Computed values

With r²SCAN, we obtain for La4IrAl (F-43m) a DOS at the Fermi level (SOC included) of 1.00 per eV per atom and a cohesion energy calculated with SO coupling of 4.73 eV/atom.
With r²SCAN, we obtain for Ra2EuUO6 (P21/c) a DOS at the Fermi level (SOC included) of 1.06 per eV per atom.